DFT results

r2SCAN with HSE06 band edges predicts that the Si(100)–Y3Si5 interface has an n-SBH of 0.289 eV and a p-SBH of 0.830 eV. r2SCAN+rVV10 with HSE06 band edges gives the tetragonal TiH2(101)/cubic AlP(110) contact (remark: this method failed a lab check: a barrier's change between two metals on one substrate) an n-SBH of 0.387 eV and a p-SBH of 1.88 eV. r2SCAN+rVV10 with HSE06 band edges gives Pbam Ru5Si3(110) on R-3m La2GeI2(0001) (remark: this method failed a lab check: a barrier's change between two metals on one substrate) an n-SBH of -0.0110 eV and a p-SBH of 0.647 eV. r2SCAN+rVV10 with HSE06 band edges gives the orthorhombic YGe(010)/antifluorite K2Te(111) contact, coincidence cell 2 (remark: this method failed a lab check: a barrier's change between two metals on one substrate) an n-SBH of 1.23 eV and a p-SBH of 1.55 eV. r2SCAN+rVV10 with HSE06 band edges gives the face-centered cubic Au(100)/orthorhombic LaOS(201) contact (remark: this method failed a lab check: a barrier's change between two metals on one substrate) an n-SBH of 1.49 eV and a p-SBH of 1.02 eV. r2SCAN+rVV10 with HSE06 band edges predicts that the trigonal Ag2F(01-11)/monoclinic Ga2O3(100) contact, coincidence cell 2 (remark: this method failed a lab check: a barrier's change between two metals on one substrate) has an n-SBH of 0.685 eV and a p-SBH of 3.48 eV. r2SCAN with HSE06 band edges predicts that the Si(110)–C49-TiSi2 interface has an n-SBH of 0.428 eV and a p-SBH of 0.691 eV. r2SCAN+rVV10 with HSE06 band edges predicts that I4/mmm La2BiO2(101) on F-43m ZnS(100), fit 2 (remark: this method failed a lab check: a barrier's change between two metals on one substrate) has an n-SBH of 0.992 eV and a p-SBH of 2.41 eV. r2SCAN with HSE06 band edges gives Tl on Si(110) an n-SBH of 0.710 eV and a p-SBH of 0.409 eV. r2SCAN+rVV10 with HSE06 band edges predicts that the tetragonal Hf3Te2(001)/B1 MgO(100) contact (remark: this method failed a lab check: a barrier's change between two metals on one substrate) has an n-SBH of 4.55 eV and a p-SBH of 2.14 eV. r2SCAN+rVV10 with HSE06 band edges gives the orthorhombic YGe3(010)/cubic BaS(100) contact (remark: this method failed a lab check: a barrier's change between two metals on one substrate) an n-SBH of 1.38 eV and a p-SBH of 1.68 eV. r2SCAN+rVV10 with HSE06 band edges gives the 3C-Ag(111)/hexagonal perovskite Ba5Nb4O15(0001) contact (remark: this method failed a lab check: a barrier's change between two metals on one substrate) an n-SBH of 0.512 eV and a p-SBH of 3.59 eV. r2SCAN+rVV10 with HSE06 band edges predicts that the 3C-Ag(111)/cubic ZnS(111)A contact (remark: this method failed a lab check: a barrier's change between two metals on one substrate) has an n-SBH of 1.67 eV and a p-SBH of 1.74 eV. Experimentally, Ag on ZnS has a Schottky barrier for electrons of 1.65 eV (298 K, vacuum-cleaved surface, photoresponse). r2SCAN+rVV10 with HSE06 band edges gives W(110) on an α-cristobalite-type SiO2(001) substrate an n-SBH of 3.19 eV. When W on SiO2 (amorphous) is measured, the Schottky barrier for electrons is 3.6 eV (film). r2SCAN+rVV10 with HSE06 band edges gives the tetragonal Ta3B2(110)/orthorhombic Si2N2O(010) contact (remark: this method failed a lab check: a barrier's change between two metals on one substrate) an n-SBH of 3.40 eV and a p-SBH of 3.25 eV. r2SCAN+rVV10 with HSE06 band edges predicts that Fm-3m Pt(100) on P21/c HfO2(111), fit 2 (remark: this method failed a lab check: a barrier's change between two metals on one substrate) has an n-SBH of 2.57 eV and a p-SBH of 3.09 eV. In experiments on Pt on HfO2, the Schottky barrier for electrons is 3.3 eV (film, from band gap minus valence band offset, XPS) and the Schottky barrier for holes is 2.8 eV (film, 298 K, insulator valence band top to Pt Fermi level, XPS valence band spectra).